Crystal, Space group, Case, Theory, Remark, Result
B-tantalum(V) oxide, -, "tantalum-site indium, under the most favourable growth conditions for the dopant, Δμ_In = -3.33 eV and Δμ_Ta = -8.07 eV relative to the elemental phases", r2SCAN with HSE06 band edges, not checked against measurements, ΔE_f(q = 0) with the Fermi energy at the VBM 4.43 eV; ΔE_f(q = -2) with the Fermi energy at the VBM 6.29 eV; defect formation enthalpy with the Fermi energy at midgap 1.55 eV
hexagonal lanthanum(III) oxide, P-3m1, "lanthanum-site silicon, under the most favourable growth conditions for the dopant, Δμ_Si = -0.27 eV and Δμ_La = -1.56 eV relative to the elemental phases", r2SCAN with HSE06 band edges, not checked against measurements, ΔE_f(q = +1) with the Fermi energy at the VBM -2.12 eV; ΔE_f(q = -1) with the Fermi energy at the VBM 7.13 eV; defect formation enthalpy with the Fermi energy at midgap 0.53 eV